1. Ca₂Ir₃Pb in R3̄m: rMS-RPBEl formation enthalpy -0.2 eV per atom